Ca6Ge2SO (C2/m) by MACE-MPA-0 (machine-learned potential) (remark: doubtful: the cell and its end members may not have kept one structure) → mixing energy relative to Ca3GeO and Ca3GeS in the Imma structure 41.62 meV/atom
strontium titanium oxide (R3m) by PBE → highest zone-center phonon frequency of the computed cell 803.4 cm^-1
silver(I) iodide-IV, two-dimensional (2D) nanosheet, 2L by PBE+D3(BJ) → E_vac − E_VBM 5.50 eV
Li7BiO6 (R3), fluorine dopant on an oxygen site (5-fold site), 1/12 substitution by PBE → total magnetization of the cell 0.994 μB, largest local magnetic moment (spin contribution) 0.177 μB
(001)-oriented rock-salt lead(II) selenide surface, 9.2 Å thick film by HSE06 → E_vac − E_CBM 3.53 eV [experimental value: PbSe (Fm-3m): electron affinity 4.2 eV]
(11-20)-oriented ordered InP0.5As0.5 surface (P3m1), 8.4 Å thick film by PBEsol → computed bandgap 1.30 eV
ordered ScAl1.5In1.5O6 (R3) by PBE (remark: doubtful: it includes the strain energy of another functional's geometry) → mixing energy relative to ScIn3O6 and ScAl3O6 in the R3 structure 45.39 meV/atom
AgNO2 (Imm2), S substituting for N, 1 in 8 by vdW-DF-cx → total magnetization of the cell 0.999 μB, largest local magnetic moment (spin contribution) 0.265 μB
(001)-oriented Ga2Al2SiO8 surface (C2/m), 14.9 Å thick film by PBEsol → E_vac − E_VBM 6.68 eV
(11-20)-oriented sodium bismuth fluoride surface (R-3m), 6.2 Å thick film by PBEsol (remark: doubtful: it includes the strain energy of another functional's geometry) → E_surf 0.33 J/m²
(010)-oriented ordered Ga0.5Al0.5Sb surface (Cm), 11.2 Å thick film by PBE → near-Fermi-level density of states (DOS, window half-width ≈ 0.2 eV) 0.307 states/eV per atom
RbO3Br (R3m) by PBE0@PBE (remark: doubtful: the step to a band edge, which was taken from another method's bands, may not hold here) → computed bandgap 6.30 eV